Calculated properties

Compound, Case, Functional, Remark, Log10 of the uptake rate on Co(0001) over that on SiO2 (250 °C)
clean Co(0001) vs. amorphous SiO2 with 4.1 OH/nm², "initial uptake of MoCl5 after the inhibitor bis(dimethylamino)dimethylsilane (100 Pa; a layer with a one-molecule gap in each cell wherever it stays), precursor at 10 Pa", transition-state theory on r2SCAN+rVV10 (no better than guessing on published processes), "this method missed its lab check on sticking probabilities; first steps on ideal surfaces, not a film's selectivity; one patch of a glass that a learned potential made; the slab has a lower form; this approach missed its lab check on selectivity", 4.9